Calculated properties

* Hg7STe6 in R-3m: SevenNet-0 (machine-learned potential) lowest zone-centre optic mode frequency (negative when imaginary) -142.1 cm⁻¹